Compound; Symmetry; System; Method; Density of states within about 0.4 eV of the Fermi level [states/eV per atom]
Ta3BaK2O9; P-3m1; neutral Ba interstitial (Ba_i), 30-atom cell; r²SCAN; 0.191
WNbS3Te; Pm; neutral Te-on-W antisite (Te_W), 36-atom cell; HSE06+D3(BJ); 0.288